First-principles data

When Cu4Zn2SnGeSeS3Te4 (Cm) is calculated with hybrid DFT (HSE06) (remark: doubtful: it includes the strain energy of another functional's geometry), the ΔE_mix vs. Cm Cu₄Zn₂Sn₂SeS₃Te₄ and Cm Cu₄Zn₂Ge₂SeS₃Te₄ is 5.178 meV/atom.